First-principles data

the gas-phase oxidative addition Cu(hfac) + N2H4 → Cu(hfac)(NH2)2, hfac: hexafluoroacetylacetonate by ωB97X-D3(BJ) => distance between the formerly bonded N atoms in the product 2.51 Å, residual Mayer bond order of the cleaved N-N bond in the product 0.15, product-state d(Cu–N) for the shorter new bond 1.82 Å, product-state Mayer bond order of the shorter Cu-N bond formed 0.97, product Cu-N bond length, longer new bond 1.83 Å, product Cu-N Mayer bond order, longer of the new bonds 0.97